Within RS-DDH, C$_3$FN in P2$_1$/m is found to have a calculated band gap of 8.23 eV.